When H2O2 adsorbed on the (0001) face of β-Si3N4 carrying 6.0 × 10¹⁴ cm⁻² NH2 and 6.0 × 10¹⁴ cm⁻² NH (molecularly adsorbed at 0.67 per nm²) is calculated with r2SCAN+rVV10 (remark: not checked against measurements), the E_ads (negative for stable adsorption) is -0.73 eV.